Calculated properties

## Cu(P(CH3)3)(acac) adsorbed on Cu(111), acac: acetylacetonate
rev-vdW-DF2 results
remark: this method missed its lab check
binding energy to the surface (negative if bound): -1.80 eV
ΔEf (vs. Cu(s), CH₄(g), H₂O(g), PH₃(g), H₂(g)): 5.21 eV

## C₂H₄* on rutile TiO₂(110) fluorinated with 5.2 on-top and 5.2 bridging F per nm², coverage 0.87 per nm², intact
ωB97M-V//r2SCAN+rVV10 results
remark: not checked against measurements; depends on the slab's thickness; the surface is metastable, as it has a lower form
ΔE_ads (negative means binding): -0.23 eV

## atomic Cl adsorbed on diamond(111), with one H on each top C atom, coverage 1.14 per nm²
HSE06-D3//r2SCAN+rVV10 results
remark: not checked against measurements; the program warned about an electronic state; the gap nearly closes, so it's sensitive to the cell and method
ΔE_ads (negative means binding): -0.79 eV
E(adsorbate/surface) − E(surface) − ½E(Cl₂): 0.52 eV

## AlCl₃ adsorbed on bare Si(111), with adatoms and rest atoms (2×2), coverage 0.65 per nm², intact
rev-vdW-DF2//r2SCAN+rVV10 results
remark: the same calculation in r2SCAN+rVV10 missed its lab check; counts from the monomer, though the vapour can be largely dimers
ΔE_ads (negative means binding): -1.83 eV

## tBuOH adsorbed on Ru(0001), with a full layer of H in fcc hollows, coverage 0.99 per nm², intact
rev-vdW-DF2 results
remark: not checked against measurements
ΔE_ads (negative means binding): -0.35 eV

## SiH2(NEt2)2 adsorbed on Si0.5Ge0.5(100)-(2×1), with one Cl on each dimer atom, coverage 0.41 per nm², intact
ωB97M-V//r2SCAN+rVV10 results
remark: not checked against measurements; one random arrangement of the alloy
ΔE_ads (negative means binding): -0.59 eV

## HNMe2 adsorbed on bare Ir(111), coverage 0.98 per nm², intact
r2SCAN+rVV10 results
remark: this method missed its lab check
ΔE_ads (negative means binding): -1.73 eV

## hydrogen atom bound to the bare platinum(111) surface, coverage 0.94 per nm²
r2SCAN+rVV10 results
remark: this method missed its lab check; the program warned about an electronic state
ΔE_ads (negative means binding): -2.92 eV
E(adsorbate/surface) − E(surface) − ½E(H₂): -0.58 eV

## hexafluoroacetylacetone (enol) adsorbed on hydroxylated monoclinic HfO2(-111), with 2.3 terminal OH and 2.3 bridging OH per nm², coverage 0.76 per nm², intact
r2SCAN+rVV10 results
remark: not checked against measurements; at best metastable, as a reacted form is lower in r2SCAN+rVV10; a bond of the surface opens
ΔE_ads (negative means binding): -1.79 eV

## Al(CH3)2Cl adsorbed on Al/Co-terminated CoAl(110)
r2SCAN+rVV10//rev-vdW-DF2 results
remark: the same calculation in rev-vdW-DF2 missed its lab check; some starts fell apart, so it may be short-lived; the slab's lower magnetic state isn't used
binding energy to the surface (negative if bound): -1.72 eV
formation energy referenced to solid Al and gas-phase CH₄, HCl and H₂: -1.50 eV

## CH₃CH₂CH₂CH₃ on the Al/Sc-terminated (111) surface of Al₃Sc
optB88-vdW//rev-vdW-DF2 results
remark: the same calculation in rev-vdW-DF2 missed its lab check
binding energy to the surface (negative if bound): -0.49 eV
formation energy referenced to gas-phase CH₄ and H₂: 1.46 eV

## AlCl3 adsorbed on α-quartz SiO2(0001) with 9.7 F per nm², coverage 0.70 per nm², intact
r2SCAN+rVV10 results
remark: not checked against measurements; counts from the monomer, though the vapour can be largely dimers
ΔE_ads (negative means binding): -0.69 eV